DFT results

amorphous SiO2 with 1.4 free OH per nm², etch step (*O)3Si(OH) + HF(g) + HF(g) → (*O)2SiF(OH) + *OH + HF(g) (HF breaking the Si-O back bond, with a second HF as the proton's relay), at the Si that starts bonded to O at 1.62, O at 1.63, O at 1.65 and O at 1.66 Å, whose 1.66 Å bond breaks, 1.45 nm² cell / HSE06-D3(BJ)//r²SCAN+rVV10 (remark: not checked against measurements; a lower adsorbed state, with the proton already passed, may exist; one patch of a glass that a learned potential made; one site of one small amorphous model; the surface is metastable, as it has a lower form) / E(slab with both reactants co-adsorbed) − E(slab) − ΣE(isolated molecules): -1.16 eV